Calculated properties

| formula | space group | system | method | remark | E_f [eV atom⁻¹] |
|---|---|---|---|---|---|
| Au2F4Li | Fd-3m, No. 227 | - | r²SCAN+D3(BJ) | doubtful: it includes the strain energy of another functional's geometry | -1.2 |
| PdFe4 | C2/m | - | SevenNet-l3i5 (machine-learned potential) | - | -0.1 |
| AlAsC2Hf4 | P-6m2, No. 187 | - | PBEsol | - | -0.9 |
| S2Sb2Se | Pnnm, No. 58 | - | PET-OMAD-S+D3(BJ) (machine-learned potential) | - | -0.3 |
| AgCu2I4 | P-42m, No. 111 | - | MACE-MPA-0 (machine-learned potential) | - | -0.3 |
| Al2CaTe4 | I422, No. 97 | - | PBEsol | - | -0.7 |
| AgCuHgGeTe4 | C2 | C2 order | N12 | doubtful: it includes the strain energy of another functional's geometry | 0.0 |
| Pb4Pd3 | R-3m, No. 166 | - | optB88-vdW | doubtful: it includes the strain energy of another functional's geometry | -0.1 |
| SrCa3Cu4 | P3m1 | - | r²SCAN+rVV10 | - | -0.1 |
| PbCd4Se5 | I-4 | - | LDA | - | -0.5 |
| Pt3S5Se | R3, No. 146 | - | HSE06+D3(BJ) | doubtful: it includes the strain energy of another functional's geometry | -0.5 |
| Sc5Co4Ge | P4/mmm | - | r2SCAN | - | -0.4 |
| AlHfPt6 | Amm2, No. 38 | - | MACE-MPA-0 (machine-learned potential) | - | -0.9 |
| CuHfSi | P63/mmc, No. 194 | - | HSE06 | - | -0.6 |
| Au2InSn | R3m, No. 160 | - | r2SCAN | - | -0.1 |
| PbB2O3F2 | P31m | - | rev-vdW-DF2 | - | -2.5 |